Calculated properties

r2SCAN+rVV10 with dielectric-dependent hybrid r2SCAN band edges gives the tetragonal ZnGeP2(110)/cubic AlP(110) interface (remark: not checked against measurements) a VBO (film relative to the substrate) of 0.83 eV and a CBO (film relative to the substrate) of 0.16 eV. dielectric-dependent PBE0 predicts that Hf0.6Ga0.4O1.31N0.33 in contact with SiGe3 (remark: a learned potential made the glass; this method failed its lab check) has a calculated insulator band gap of 4.761 eV. dielectric-dependent PBE0 gives B0.8Y0.2O1.5 in contact with 4H-SiC (remark: a learned potential made the glass) a calculated insulator band gap of 8.434 eV. r2SCAN with HSE06 band edges predicts that the α-FeSi2/Si(111) interface, with Te segregation (remark: this method failed its lab check) has a φBn of 0.38 eV and a φBp of 0.74 eV. HSE06 + spin-orbit coupling gives the In0.375Ga0.625As0.375P0.625/GaAs interface on GaAs(110) a CBO (second layer relative to the first layer) of -0.054 eV, a VBO (first layer relative to the second layer) of -0.221 eV, a calculated band gap of the first layer of 1.579 eV and a calculated band gap of the second layer of 1.304 eV. r2SCAN predicts that the crystalline CrMo/ZrO2 interface, with 2 O/nm² at the interface (remark: a learned potential made the glass; this method failed its lab check) has a Φm,eff of 4.001 eV. r2SCAN gives the VPt2/InAlAs2(110) interface an interface energy of 0.67 J/m2. HSE06 + spin-orbit coupling predicts that Al0.3125Ga0.6875As/In0.1875Al0.8125P on AlAs0.4375P0.5625(001) has a CBO (second layer relative to the first layer) of -0.450 eV, a VBO (first layer relative to the second layer) of 0.896 eV, a calculated band gap of the first layer of 1.774 eV and a calculated band gap of the second layer of 2.220 eV. r2SCAN gives the Rh2Ge/ZnS(001) interface an interface energy of 1.22 J/m2. r2SCAN gives the crystalline HfN/HfSiO4 interface, with 2 O/nm² at the interface (remark: a learned potential made the glass; this method failed its lab check) a Φm,eff of 4.252 eV. r2SCAN+rVV10 predicts that A15 W(111) deposited on cubic ZrO2(111) has a smallest cross-interface atomic separation of 2.00 Å and a dipole potential step across the interface of 0.07 eV. r2SCAN+rVV10 predicts that a film of Rh(111) on fluorite-type SrF2(111) (remark: this method failed a lab check: a work of adhesion's change between two substrates) has a work of separation W_sep of 0.59 J/m2, a work of adhesion (limited to the metal's work of cohesion) of 0.59 J/m2 and a contact angle of 141 °.